First-principles data

harmonic transition-state theory on rev-vdW-DF2 run on reaction cyclo[C(CH3)(NCH3)N(CH3)Si]* → SiN(C(CH3)(NCH3))(CH3)* on Ir(111) (remark: this method missed its lab check on barriers) finished: log10 of the forward rate constant in s⁻¹ at 200 °C = 8.3, log10 of the forward rate constant in s⁻¹ at 300 °C = 9.0, log10 of the forward rate constant in s⁻¹ at 400 °C = 9.6, common logarithm of the rate constant of the back reaction in s⁻¹ at 300 °C = 7.1
harmonic transition-state theory on RPBE//rev-vdW-DF2 run on conversion of adsorbed MoO(OH)Br₂ and adsorbed hydrogen into adsorbed MoOBr₂ and adsorbed H₂O on Mo(111) (remark: the barrier may be far too high, as the path may not begin at the reactant's lowest pose; only an estimate, as no saddle converged; further bonds break past the saddle) finished: common logarithm of the rate constant of the forward reaction in s⁻¹ per site, at 200 °C and unit coverages = 2.4, common logarithm of the rate constant of the forward reaction in s⁻¹ per site, at 300 °C and unit coverages = 4.4, common logarithm of the rate constant of the forward reaction in s⁻¹ per site, at 400 °C and unit coverages = 5.9, log₁₀(k_−1/s⁻¹), reverse step, per site with θ = 1 for each reacting adsorbate, T = 300 °C = 7.5
harmonic transition-state theory on optB88-vdW//rev-vdW-DF2 run on reaction CF3C(O)2CHC(CF3)O* → hfac* + O* on Ru(0001), hfac: hexafluoroacetylacetonate (remark: the same calculation in rev-vdW-DF2 missed its lab check on barriers) finished: log10 of the forward rate constant in s⁻¹ at 200 °C = 10.5, log10 of the forward rate constant in s⁻¹ at 300 °C = 11.0, log10 of the forward rate constant in s⁻¹ at 400 °C = 11.3, log₁₀(k_−1/s⁻¹), reverse step, per site with θ = 1 for each reacting adsorbate, T = 300 °C = 0.4
harmonic transition-state theory on rev-vdW-DF2 run on surface decomposition of SiH₂Br* to SiHBr* + H* on the Si termination of TiSi₂(111) in the C54 phase (remark: this method missed its lab check on barriers) finished: log10 of the forward rate constant in s⁻¹ at 200 °C = 10.3, log10 of the forward rate constant in s⁻¹ at 300 °C = 10.7, log10 of the forward rate constant in s⁻¹ at 400 °C = 11.0, log₁₀(k_−1/s⁻¹), reverse step, per site with θ = 1 for each reacting adsorbate, T = 300 °C = 8.9
harmonic transition-state theory on RPBE//rev-vdW-DF2 run on reaction Rh(Me-amd)* → Rh* + Me-amd* on Rh(111), Me-amd: N,N'-dimethylacetamidinate (remark: the saddle has no imaginary mode on a rigid slab) finished: log10 of the forward rate constant in s⁻¹ at 200 °C = 12.4, log10 of the forward rate constant in s⁻¹ at 300 °C = 12.5, log10 of the forward rate constant in s⁻¹ at 400 °C = 12.6, log₁₀(k_−1/s⁻¹), reverse step, per site with θ = 1 for each reacting adsorbate, T = 300 °C = 10.6
harmonic transition-state theory on optB88-vdW//rev-vdW-DF2 run on reaction Mo(C6H6)2* → Mo(cyclo[CCHCHCHCHCH])(C6H6)* + H* on Si-terminated Mo3Si(110) (remark: the same calculation in rev-vdW-DF2 missed its lab check on barriers; the barrier may be too low, as DFT didn't follow the whole path) finished: log10 of the forward rate constant in s⁻¹ at 200 °C = 5.9, log10 of the forward rate constant in s⁻¹ at 300 °C = 7.0, log10 of the forward rate constant in s⁻¹ at 400 °C = 7.8, log₁₀(k_−1/s⁻¹), reverse step, per site with θ = 1 for each reacting adsorbate, T = 300 °C = -5.2, log10 of the reactive sticking probability at 300 °C = -0.4
harmonic transition-state theory on r2SCAN+rVV10//rev-vdW-DF2 run on the reaction Ti(N(CH3)2)2Cl2* → Ti(CH3NCH2)(N(CH3)2)Cl2* + H* on Al-terminated γ-TiAl(110) (remark: the same calculation in rev-vdW-DF2 missed its lab check on barriers; the slab's lower magnetic state isn't used) finished: log10 of the forward rate constant in s⁻¹ at 200 °C = 0.1, log10 of the forward rate constant in s⁻¹ at 300 °C = 2.5, log10 of the forward rate constant in s⁻¹ at 400 °C = 4.1, log₁₀(k_−1/s⁻¹), reverse step, per site with θ = 1 for each reacting adsorbate, T = 300 °C = 0.8, log10 of the reactive sticking probability at 300 °C = 0.0
harmonic transition-state theory on RPBE//rev-vdW-DF2 run on reaction Ni(tmeda)(C2H5)Cl* → Ni(tmeda)(C2H4)Cl* + H* on Al/Ni-terminated NiAl(110), tmeda: tetramethylethylenediamine finished: log10 of the forward rate constant in s⁻¹ at 200 °C = -4.8, log10 of the forward rate constant in s⁻¹ at 300 °C = -1.8, log10 of the forward rate constant in s⁻¹ at 400 °C = 0.3
harmonic transition-state theory on r2SCAN+rVV10//rev-vdW-DF2 run on elementary step SiClI₃* + * → SiClI₂* + I* on tetragonal MoSi₂(112) with Si termination (remark: the same calculation in rev-vdW-DF2 missed its lab check on barriers; an adsorbate has partly split; the saddle is mainly another motion than the bond's breaking; further bonds break past the saddle) finished: log10 of the forward rate constant in s⁻¹ at 200 °C = 10.8, log10 of the forward rate constant in s⁻¹ at 300 °C = 11.1, log10 of the forward rate constant in s⁻¹ at 400 °C = 11.3